DFT results

HSE gives Be2SnSiP4 (I-4, No. 82) a formation energy per atom of -0.36 eV per atom.